SrB6 [Pm-3m] | r2SCAN | bulk elastic modulus: 153 GPa
Ba2O4Si [Pnma] | r2SCAN | formation energy from the elements: -3.2 eV atom⁻¹ [measured: formation enthalpy -2287.8 kJ/mol, or -3.3874 eV/atom (298 K)]
Br6O18PtRb2 [R-3] | r2SCAN | net magnetization: 0.0 Bohr magnetons per atom
Ni-Pt compound Ni4Pt5 [C2/m] | r²SCAN+rVV10 | shear modulus μ: 86 GPa | Young's modulus of elasticity: 231 GPa
zirconium titanium molybdenum oxide (Zr3TiMo8O32) [C2] | r²SCANh | calculated VBM–CBM gap: 3.9 eV
magnesium molybdenum oxide (Mg2Mo3O8) [P6_3mc] | r2SCAN | net magnetization: 0.0 Bohr magnetons per atom
Ba-Au-Ga compound BaAuGa [P6_3/mmc], (10-13)-oriented surface | LDA | work function Φ: 2.5 eV
Sr2PtTe [Fm-3m] | r2SCAN | net magnetization: 0.0 Bohr magnetons per atom
PSb3Sn2Zn2 [C2] | r2SCAN | shear modulus μ: 30 GPa | Young's modulus of elasticity: 76 GPa
barium gallium aluminum selenide (BaGaAlSe4) [P4/nbm] | r²SCAN+rVV10 | bulk elastic modulus: 33 GPa
MnB2O4 [Pbcn] | r²SCAN+U | shear modulus μ: 31 GPa | Young's modulus of elasticity: 83 GPa
cubic GaN | HSE06 | calculated smallest direct band-gap energy Eg,dir: 2.97 eV | calculated band-gap energy (incl. SOC): 2.96 eV [measured: band gap 3.28 eV (zincblende), band gap 3.3 eV (zincblende, low temperature)]